DFT results

## intermetallic MnFe2Ni2(0001) surface (space group R-3m), 4.0 Å film
PBEsol+SOC results
density of states N(E) averaged over approximately E_F ± 0.2 eV: 1.337 states/eV per atom
maximum site-projected spin moment: 3.515 μB
magnitude of the largest atomic orbital magnetic moment: 0.118 μB

## Sc4Rh8TlInAl2 (space group I4/mmm)
DFT (r2SCAN) results
volume: 15.7 Å^3/atom

## In2Te (space group C2/m), (001) surface, 12.4 Å film
optPBE-vdW results
remark: doubtful
work function: 4.43 eV

## spinel VMg2O4, As replacing O, 1 in 16
hybrid DFT (HSE06) results
density of states N(E) averaged over approximately E_F ± 0.4 eV: 0.002 states/eV per atom
net μ_spin per cell: 3 μB
maximum site-projected spin moment: 0.851 μB

## strontium silver germanide (Sr2Ag2Ge) (space group C2/c), (100) surface plane, 9.8 Å film
DFT (LDA) results
work function: 2.58 eV

## PdAu4Al (space group Amm2)
vdW-DF-cx results
remark: doubtful: it includes the strain energy of another functional's geometry
formation energy: -0.27 eV per atom

## Nb2CSe2 (space group P-3m1)
DFT (LDA) results
density of states N(E) averaged over approximately E_F ± 0.4 eV: 0.257 states/eV per atom

## Mg2ScTi3S8 (space group R-3m), neutral Ti vacancy, 28-atom cell
HSE03 results
density of states N(E) averaged over approximately E_F ± 0.4 eV: 0.216 states/eV per atom

## ZnS2C2O6F6 (space group R-3), sheet, 2 layers
r2SCAN+D3(BJ) results
electron affinity (EA): 1.29 eV

## InFeF3 (space group Pm-3m), Pb substituting for In, 1 in 8
DFT (PBEsol) results
density of states N(E) averaged over approximately E_F ± 0.4 eV: 0.708 states/eV per atom
spin polarization near the Fermi level: -98.71 %
net μ_spin per cell: 31 μB
maximum site-projected spin moment: 3.445 μB

## potassium zinc antimonide (KZnSb) (space group P-6m2), (11-20) surface plane, 9.0 Å film
DFT (r2SCAN) results
electron affinity (EA): 2.53 eV

## Ba2LaRuO6 (space group P-1), As substituting for O (site 3 of 3), 1 in 18
DFT (r2SCAN) results
remark: not the ground state
ΔE_sub: 5.62 eV

## Rh2As2TeSe (space group P2_1)
hybrid DFT (HSE06) results
calculated electronic band gap: 1.02 eV

## bismuth vanadate(100) surface (space group C2), 9.5 Å film
hybrid DFT (HSE06) results
E_vac − E_VBM: 8.27 eV

## barium palladium oxide (BaPdO3) (space group C2/m), (100) surface plane, 14.6 Å film
HISS results
calculated min. direct gap: 4.249 eV

## YLi2O6I(11-20) surface (space group R-3), 5.1 Å film
DFT (r2SCAN) results
electron affinity (EA): 4.67 eV

## manganese mercury selenide (MnHgSe2) (space group R-3m), (11-20) surface plane, 8.4 Å film
hybrid DFT (HSE06) results
work function: 5.48 eV

## intermetallic RhCoCuAl3(010) surface (space group Amm2), 4.1 Å film
MS-B86bl results
density of states N(E) averaged over approximately E_F ± 0.2 eV: 0.586 states/eV per atom

## magnesium silver gallium sulfide (Mg2AgGaS4) (space group I-42m)
hybrid DFT (HSE06) results
calculated largest energy gap near the Fermi level: 3.307 eV
calculated occupied-unoccupied gap: 3.307 eV

## Bi4In8Se3S (space group C222)
DFT (PBEsol) results
calculated electronic band gap: 0.00 eV

## intermetallic Sc2RuPd(110) surface (space group P4/mmm), 6.8 Å film
v2-sregTM results
density of states N(E) averaged over approximately E_F ± 0.2 eV: 0.725 states/eV per atom

## intermetallic RhCu2(0001) surface (space group P-3m1), 12.5 Å film
BLYP results
density of states N(E) averaged over approximately E_F ± 0.2 eV: 0.887 states/eV per atom

## intermetallic IrCo5(10-10) surface (space group P-62m), 7.5 Å film
PBEsol+DMFT results
calculated electronic band gap: 0.00 eV

## Sn5S6Se4 (space group P3m1)
r2SCAN+D3(BJ) results
unit cell dimension a: 3.727 Å
lattice constant c: 30.29 Å